Formula	Symmetry	Case	Functional	Remark	Result
Mg2MnPd5	Pbam	(041) surface	r²SCAN	-	work function φ 4.3 eV
TaPd5Au2	I4/mmm	-	r²SCAN	-	incompressibility 185 GPa
Zr8Nb7MoC16	P-1	-	r²SCAN	-	magnetic moment 0.0 μB per atom
AlSiCN	P3m1	(11-21) surface	r²SCAN	may be polar	E_surf 1.5 J/m2
BaCaSi	Pnma, #62	-	r²SCAN	-	theoretical density 3.44 g/cm³; ΔE vs. competing phases -39 meV/atom; cohesive energy per atom 3.46 eV atom⁻¹
pyrochlore Dy₂Sn₂O₇	-	-	HSE06 with spin-orbit coupling where it matters, at 300 K	without spin-orbit coupling	conduction-band DOS effective mass from HSE06 0.35 m₀
RbNa₂CrO₄	I-42m, #121	-	r2SCAN+U	-	atomic volume 16 A^3/atom
PaPt₂Al	P6₃/mmc, #194	-	r²SCAN	-	atomic volume 19 A^3/atom